Li₂AlPTe (P4/mmm), on the lattice of Li2GaPTe | GGA-PBEsol | mean distance to the nearest neighbour 2.553 Å | mean distance from the Al site to its 4 nearest neighbours 2.523 Å
antiperovskite Fe₃PdN, +3% biaxial strain in the (001) plane, other dimensions held | GGA-PBEsol | mean distance to the nearest neighbour 2.088 Å | shortest distance from Fe to its first shell of neighbours 1.900 Å | longest distance from Fe to its first shell of neighbours 1.957 Å